hexagonal NbFrTe3 (P6_3mc, no. 186) / r2SCAN+rVV10 / main component Vzz of the EFG tensor at Fr: 4.63 ×10²¹ V/m² / Fr quadrupolar asymmetry parameter ηQ: 0.00 / main component Vzz of the EFG tensor at Nb: -4.58 ×10²¹ V/m² / Nb quadrupolar asymmetry parameter ηQ: 0.00 / Nb quadrupolar coupling constant CQ (absolute value): 35.4 MHz / highest ν_NQR(Nb): 5.90 MHz